{"formula": "B-tantalum(V) oxide", "case": "Na_Ta, chemical potentials referenced to the elemental phases", "xc": "r2SCAN with HSE06 band edges", "remark": "not checked against measurements", "formation energy with Fermi level in mid gap [eV]": 8.93, "most stable charge with Fermi level in mid gap [e]": -4}
{"formula": "2H-aluminium nitride", "case": "La_Al, chemical potentials referenced to the elemental phases", "xc": "rev-vdW-DF2 with HSE06 band edges", "remark": "not converged with the cell's size; not checked against measurements", "formation energy with Fermi level in mid gap [eV]": 3.38, "most stable charge with Fermi level in mid gap [e]": 0.00}